Ag$_{3}$CaSi$_{2}$ (No. 65) by LDA -> formation energy -0.18 eV per atom
gamma-magnesium hydride, started as Pbcn by SCAN (remark: doubtful: it includes the strain energy of another functional's geometry) -> formation energy -0.28 eV per atom [observed: MgH2 (P42/mnm): formation enthalpy -76.1 kJ/mol, or -0.263 eV/atom (298 K)]
BCCuY (No. 129) by vdW-DF-cx (remark: doubtful: it includes the strain energy of another functional's geometry) -> formation energy -0.43 eV per atom
Mg3HgO4 (P4/nmm) by SOGGA -> formation energy -1.96 eV per atom
SrLiAs (P-6m2) by PBEsol -> formation energy -0.95 eV per atom
Ge$_{2}$HfSi$_{2}$W (No. 99) by HSE06 (remark: doubtful: it includes the strain energy of another functional's geometry) -> formation energy -0.22 eV per atom
ordered ZnS$_{0.8}$Te$_{0.2}$ (No. 160) by PBEsol+D3(BJ) -> formation energy -0.66 eV per atom
LuWN3 (R3c) by r²SCAN -> formation energy -1.14 eV per atom
rubidium lead iodide (RbPbI$_{3}$) (No. 140) by HSE06 -> formation energy -1.16 eV per atom
BaH$_{4}$Pt (No. 71) by PBEsol -> formation energy -0.59 eV per atom
CN$_{2}$NbRu$_{2}$ (No. 38) by HSE06 (remark: doubtful: it includes the strain energy of another functional's geometry) -> formation energy 0.06 eV per atom
Ti8CuRuRh2 (I4/mmm) by PBEsol -> formation energy -0.47 eV per atom
CsGeHgRbSe$_{4}$ (No. 82) by r²SCAN+D3(BJ) (remark: doubtful: it includes the strain energy of another functional's geometry) -> formation energy -0.82 eV per atom
ordered Ge$_{0.5}$Si$_{0.5}$O$_{2}$ (No. 9) by HSE06 (remark: doubtful: it includes the strain energy of another functional's geometry) -> formation energy -2.29 eV per atom
AgAl$_{3}$CuPt (No. 25) by PBEsol -> formation energy -0.32 eV per atom
Ta2NbWMo2 (Cmmm) by HSE06 -> formation energy -0.15 eV per atom